Relaxed structures from a DFT study of the gas-phase ligand exchange B(CH3)3 + Si(CH3)3(N(CH3)2) → B(CH3)2(N(CH3)2) + Si(CH3)4

They can include metastable forms and fragments. Learned potentials proposed many of the starting structures.

The reactants' complex (1 B, 8 C, 24 H, 1 N and 1 Si atoms, singlet), relaxed in ωB97X-D3(BJ):
35
pbc="F F F"
C -0.316 2.055 0.913
H -0.997 2.805 1.349
H 0.589 2.071 1.545
H -0.036 2.449 -0.079
B -1.114 0.637 0.909
C -2.409 0.661 -0.077
H -2.201 0.782 -1.151
H -3.072 -0.215 0.031
H -3.02 1.534 0.211
C -1.574 0.241 2.421
H -2.388 0.93 2.703
H -1.994 -0.775 2.535
H -0.794 0.363 3.193
C -0.811 -1.81 0
H -1.549 -2.002 0.79
H -0.161 -2.69 -0.108
H -1.348 -1.641 -0.941
N -0.02 -0.607 0.357
C 0.895 -0.97 1.468
H 1.693 -1.647 1.122
H 1.343 -0.061 1.885
H 0.327 -1.475 2.258
Si 1.021 -0.145 -1.078
C 0.061 0.686 -2.436
H 0.757 0.828 -3.28
H -0.337 1.667 -2.147
H -0.772 0.065 -2.795
C 1.715 -1.734 -1.793
H 0.948 -2.347 -2.29
H 2.46 -1.459 -2.557
H 2.23 -2.361 -1.049
C 2.478 0.884 -0.539
H 3.151 0.326 0.129
H 2.195 1.824 -0.05
H 3.052 1.132 -1.447
